Task: estimate the rev-vdW-DF2//r2SCAN+rVV10 result for the etch step *YF3 + HF(g) → *YF3-F + H (on 1 O), where F is shared with Y (HF splitting its H-F bond) on fluorinated bixbyite Y2O3(111), with 9.3 F per nm² (1.94 nm² cell) (remark: not checked against measurements; the surface has many forms, and lower ones may exist).
Answer: adsorption energy ΔE_ads of the unreacted species (more negative = more strongly bound) -0.77 eV and reaction energy from separated reactants to product 0.13 eV

Q: What does RPBE//r2SCAN+rVV10 give for the reaction O-WF5* + H2S → O-WF4(SH)* + HF (co-reactant's ligand exchange; following O-H* + WF6 → O-WF5* + HF; the grafted W is bonded to one O of the surface) on α-cristobalite SiO2(101) with 4.9 single silanols per nm² (1.63 nm² cell) (remark: not checked against measurements)?
A: The binding energy of the reactant to the surface (negative if bound) is 0.02 eV, the overall reaction energy ΔE (isolated reactants → isolated products) is 0.81 eV, the reaction energy from separated reactants to separated products at the most favorable site found is 0.65 eV, the relative energy of the adsorbed product state before desorption (separated reactants = 0) is 0.75 eV and the desorption energy E_des of the gaseous product is 0.07 eV.

Task: estimate the HSE06-D3(BJ)//r2SCAN+rVV10 with a ωB97M-V cluster correction result for the reaction Ge-H* + WF6 → Ge-WF5* + HF (ligand exchange on a hydrogen-ended surface) on Ge(111) whose outermost Ge atoms each hold one H (surface supercell of 1.25 nm²) (remark: not checked against measurements; its electronic state is in doubt).
Answer: E_ads of the unreacted molecule (negative = bound) -0.27 eV

Q: What does RPBE//r2SCAN+rVV10 give for the reaction N-Si(NCO)3* + NH3 → N-Si(NCO)2(NH2)* + HNCO (co-reactant's ligand exchange; following N-H* + Si(NCO)4 → N-Si(NCO)3* + HNCO; the grafted Si is bonded to one NH of the surface) on (0001) surface of β-Si3N4 covered with NH2 (6.0 nm⁻²) and NH (6.0 nm⁻²) (simulation cell of area 1.50 nm²) (remark: not checked against measurements)?
A: The binding energy of the reactant to the surface (negative if bound) is 0.23 eV and the reaction energy from separated reactants to separated products at the most favorable site found is 0.22 eV.

Q: What does r2SCAN+rVV10 give for the etch step (*Si)(*SiF)SiF2 + HCl(g) → (*Si)SiClF2 + *SiHF (HCl breaking the Si-Si chain bond; once the site has reacted with 1 F2) on Si(110), with one F on each top Si atom (1.25 nm² cell) (remark: not checked against measurements)?
A: The adsorption energy ΔE_ads of the unreacted species (more negative = more strongly bound) is -0.27 eV and the reaction energy from separated reactants to product is -0.44 eV.

Task: estimate the RPBE//r2SCAN+rVV10 result for the reaction GeH4(g) + NH2* → NH(GeH3)* + H2(g) (exchange with a surface group; the molecule's Ge atom gives one of its own H atoms to the leaving group, and takes the surface's) at a surface Al atom on otherwise clean (10-10)-oriented AlN surface (neighbouring N atom carrying H, lateral cell area 1.23 nm²) (remark: not checked against measurements; the reference surface relaxed to a lower form; the surface rearranged as it relaxed).
Answer: E_ads of the unreacted molecule (negative = bound) -0.03 eV, reaction energy ΔE, separated reactants → separated products 0.52 eV, energy change from separated reactants to products still adsorbed on the surface 0.48 eV and E_des of the gaseous product 0.04 eV

Q: What does HSE06-D3(BJ)//r2SCAN+rVV10 with a ωB97M-V cluster correction give for the etch step (*Si)3CH + HCl(g) → (*Si)3CCl + H2(g) (HCl replacing H) on 4H-SiC(000-1) with a monolayer of H (one on each outermost C atom) (in-plane cell area of 0.98 nm²) (remark: not checked against measurements; on the hexagonally stacked one of this polytype's two terraces)?
A: The adsorption energy ΔE_ads of the unreacted species (more negative = more strongly bound) is -0.20 eV, the overall reaction energy (isolated reactants to isolated products) is 0.69 eV, the relative energy of the adsorbed product state (separated reactants = 0) is 0.62 eV and the desorption energy of the gas-phase product is 0.07 eV.

Task: estimate the RPBE//r2SCAN+rVV10 result for the ligand transfer F* + Zn(CH3)2 → CH3* + ZnF(CH3), which hands CH3 to a top Al atom (originally bonded to 4 F and 2 O) on non-crystalline AlOF (cell area 1.39 nm²) (remark: not checked against measurements; one site of one small amorphous model; the starting site has a lower form).
Answer: adsorption energy E_ads prior to reaction, with negative values for exothermic adsorption 0.53 eV, overall reaction energy, separated reactants to separated products 1.39 eV, reaction energy with products still adsorbed, relative to the separated reactants 0.95 eV and desorption energy (E_des) of the gas-phase product 0.43 eV

Q: What does r2SCAN+rVV10 give for the etch step COF2(g) → COF (on 1 Hf and 1 O) + F (on 2 Hf), with the surface's Hf-O formed, and Hf-O parted (COF2 breaking its C-F bond) on clean m-HfO2(001) (cell area 1.06 nm²) (remark: not checked against measurements; the surface is metastable, as it has a lower form)?
A: The adsorption energy E_ads prior to reaction, with negative values for exothermic adsorption is -0.93 eV and the reaction energy from the separated reactants to the product is -3.68 eV.

Task: estimate the ωB97M-V//r2SCAN+rVV10 result for the reaction H(g) + F* → HF(g) (abstraction by a radical) at a surface C atom on (111) surface of diamond covered with hydrogen except at the reaction site (neighbouring C atom carrying H, lateral cell area 0.88 nm²) (remark: not checked against measurements).
Answer: E_ads of the unreacted molecule (negative = bound) 0.01 eV, reaction energy ΔE, separated reactants → separated products -0.71 eV, energy change from separated reactants to products still adsorbed on the surface -0.75 eV and E_des of the gaseous product 0.04 eV

Task: estimate the RPBE//r2SCAN+rVV10 result for the ligand transfer F* + B(CH3)3 → CH3* + BF(CH3)2, which hands CH3 to a top Zr atom (originally bonded to 6 F) on β-ZrF4(100) (1.54 nm² cell) (remark: not checked against measurements).
Answer: adsorption energy E_ads prior to reaction, with negative values for exothermic adsorption 0.31 eV, overall reaction energy, separated reactants to separated products 0.93 eV, reaction energy with products still adsorbed, relative to the separated reactants 1.17 eV and desorption energy (E_des) of the gas-phase product -0.23 eV

Q: What does HSE06-D3(BJ)//r2SCAN+rVV10 with a ωB97M-V cluster correction give for the etch step (*Si)2SiCl2 + HCl(g) → (*Si)SiCl3 + *SiH (HCl breaking the Si-Si back bond; once the site has reacted with 1 HCl) on (100) surface of Si0.5Ge0.5 in the 2×1 reconstruction with one Cl at each end of every dimer (central Si, starting bonds to Cl/Cl/Si/Si = 2.06/2.07/2.36/2.38 Å, dissociation of the 2.38 Å bond, 1.22 nm² per cell) (remark: not checked against measurements; includes the strain of a crowded layer; one random arrangement of the alloy)?
A: The adsorption energy ΔE_ads of the unreacted species (more negative = more strongly bound) is -0.17 eV.

Q: What does rev-vdW-DF2//r2SCAN+rVV10 give for the ligand transfer O* + CCl4 → O-CCl3* + Cl*, which hands Cl to a top Sc atom (originally bonded to 5 O) on clean (111) surface of bixbyite Sc2O3 (cell area 1.67 nm²) (remark: not checked against measurements)?
A: The adsorption energy E_ads prior to reaction, with negative values for exothermic adsorption is -0.76 eV.

Task: estimate the RPBE//r2SCAN+rVV10 result for the reaction O-H* + InMe3 → O-InMe2* + CH4 (first ligand exchange) on GaN(0001), with OH on three in four of the top Ga atoms and H2O on the rest (surface supercell of 1.05 nm²) (remark: not checked against measurements; other bonds change too; the polar slab has an unscreened field).
Answer: E_ads of the unreacted molecule (negative = bound) 0.21 eV, reaction energy ΔE, separated reactants → separated products -1.19 eV, energy change from separated reactants to products still adsorbed on the surface -1.06 eV and E_des of the gaseous product -0.12 eV

Task: estimate the rev-vdW-DF2//r2SCAN+rVV10 result for the etch step SF4(g) → F (on 1 Ni) + SF3 (on 2 Ni and 1 O), with the surface's Ni-O parted (SF4 breaking its S-F bond) on clean NiO(100) slab (cell area 1.38 nm²) (remark: not checked against measurements; no Hubbard U; the adsorbed state is a chemically bound adduct; the path starts from an adduct).
Answer: adsorption energy E_ads prior to reaction, with negative values for exothermic adsorption -0.83 eV

Q: What does r2SCAN+rVV10 give for the ligand transfer F* + BCl3 → Cl* + BFCl2, which hands Cl to a top Al atom (originally bonded to 6 F) on α-AlF3(01-12) at its sixfold site (1.92 nm² cell) (remark: not checked against measurements)?
A: The adsorption energy E_ads prior to reaction, with negative values for exothermic adsorption is -1.08 eV, the overall reaction energy, separated reactants to separated products is -0.25 eV, the reaction energy with products still adsorbed, relative to the separated reactants is -0.87 eV and the desorption energy (E_des) of the gas-phase product is 0.61 eV.

Task: estimate the RPBE//r2SCAN+rVV10 result for the reaction Te(C2H5)2(g) → TeC2H5* + C2H5* (dissociative adsorption; TeC2H5 goes to the Ga atom and C2H5 to the As atom) at two bonded surface atoms (bare Ga and bare As) on adsorbate-free GaAs(110) (surface supercell of 1.35 nm²) (remark: not checked against measurements).
Answer: E_ads of the unreacted molecule (negative = bound) -0.29 eV and reaction energy relative to the separated reactants -0.25 eV

Task: estimate the RPBE//r2SCAN+rVV10 result for the reaction O-GaEt2* + H2O → O-GaEt(OH)* + C2H6 (co-reactant's ligand exchange; following O-H* + GaEt3 → O-GaEt2* + C2H6; the grafted Ga is bonded to one O and one OH of the surface) on hydroxylated rutile SnO2(110) with 4.7 on-top OH and 4.7 bridging OH per square nanometre (surface supercell of 1.29 nm²) (remark: not checked against measurements; sensitive to the slab's thickness).
Answer: E_ads of the unreacted molecule (negative = bound) -0.31 eV, reaction energy ΔE, separated reactants → separated products -1.35 eV, reaction energy at the most stable site found, from separated reactants to separated products -1.48 eV, energy change from separated reactants to products still adsorbed on the surface -1.13 eV and E_des of the gaseous product -0.23 eV

Q: What does r2SCAN+rVV10 give for the reaction Si2H6(g) → SiH3* + SiH3* (dissociative adsorption) at the two atoms of one dimer (bare As and bare As) on clean AlAs(001)-c(4×4)β (central dimer of the block, 1.28 nm² supercell) (remark: not checked against measurements)?
A: The binding energy of the reactant to the surface (negative if bound) is -0.35 eV.

Q: What does r2SCAN+rVV10 give for the reaction SiH2Cl2(g) + Cl* → H* + SiHCl3(g) (exchange with a surface group; the two bonds swap partners) at a surface Sn atom next to Ge on (2×1) phase of Cl-covered Ge(001) (surface supercell of 2.56 nm²) (remark: not checked against measurements)?
A: The E_ads of the unreacted molecule (negative = bound) is -0.27 eV, the reaction energy ΔE, separated reactants → separated products is -0.15 eV, the energy change from separated reactants to products still adsorbed on the surface is -0.46 eV and the E_des of the gaseous product is 0.32 eV.

Task: estimate the r2SCAN+rVV10 result for the reaction O-SiMe3* + [AlMe2(OiPr)]2 → O-Al2Me3(OiPr)2* + SiMe4 (inhibitor's displacement; following O-H* + SiMe3(NMe2) → O-SiMe3* + HNMe2; the grafted Si is bonded to one O of the surface) on hydroxylated α-Al2O3(0001) with 15.3 bridging OH/nm² (surface supercell of 1.37 nm²) (remark: not checked against measurements).
Answer: E_ads of the unreacted molecule (negative = bound) -1.01 eV, reaction energy ΔE, separated reactants → separated products -0.91 eV, reaction energy at the most stable site found, from separated reactants to separated products -1.40 eV, energy change from separated reactants to products still adsorbed on the surface -1.41 eV and E_des of the gaseous product 0.50 eV